With PET-OMat-S (machine-learned potential), we obtain for Ag$_2$HgGeSe$_3$Te (Cm) (remark: without LO-TO splitting) a highest-frequency Γ mode without LO–TO splitting of 239 1/cm.
Calculations on Mn4PdNi (Amm2) with MACE-MPA-0 (machine-learned potential) (remark: without LO-TO splitting) yield a highest-frequency Γ mode without LO–TO splitting of 222 1/cm.
Calculations on Ag$_7$In (Fmmm) with MACE-MPA-0 (machine-learned potential) (remark: without LO-TO splitting) yield a highest-frequency Γ mode without LO–TO splitting of 139 1/cm.
With MACE-MPA-0 (machine-learned potential), we obtain for AgCu$_2$ (Cmcm) (remark: without LO-TO splitting) a highest-frequency Γ mode without LO–TO splitting of 201 1/cm.